I₆PbTh (P-31c) / r2SCAN+rVV10 / ρ_calc 5.48 g/cm3 / E_hull (compound itself excluded from the hull) 5 meV atom⁻¹ / cohesive energy E_c 3.42 eV atom⁻¹
BBe₂N₄P (Pc) / DFT-r2SCAN / ρ_calc 3.32 g/cm3 / E_hull (compound itself excluded from the hull) 31 meV atom⁻¹ / cohesive energy E_c 5.73 eV atom⁻¹
Ir4Zn3Ga (Im-3m) / DFT-r2SCAN / ρ_calc 15.83 g/cm3 / E_hull (compound itself excluded from the hull) 30 meV atom⁻¹ / cohesive energy E_c 4.76 eV atom⁻¹ / density of states at the Fermi level 0.35 per eV per atom
AgIn₂KS₄ (I-4) / r2SCAN+rVV10 / ρ_calc 4.17 g/cm3 / E_hull (compound itself excluded from the hull) 70 meV atom⁻¹ / cohesive energy E_c 3.49 eV atom⁻¹
N₂Ti₃ (Immm) / DFT-r2SCAN / ρ_calc 5.03 g/cm3 / E_hull (compound itself excluded from the hull) 4 meV atom⁻¹ / cohesive energy E_c 6.40 eV atom⁻¹ / density of states at the Fermi level 0.46 per eV per atom
PdPt₅ (C2/m) / DFT-r2SCAN / ρ_calc 19.66 g/cm3 / E_hull (compound itself excluded from the hull) 3 meV atom⁻¹ / cohesive energy E_c 5.43 eV atom⁻¹ / density of states at the Fermi level 1.73 per eV per atom
AgHg(BF4)F6 (R-3) / r2SCAN+rVV10 / ρ_calc 5.22 g/cm3 / E_hull (compound itself excluded from the hull) 12 meV atom⁻¹ / cohesive energy E_c 3.18 eV atom⁻¹
O₄₂Sn₂₇Ti (R3) / rev-vdW-DF2 / ρ_calc 5.39 g/cm3 / E_hull (compound itself excluded from the hull) 45 meV atom⁻¹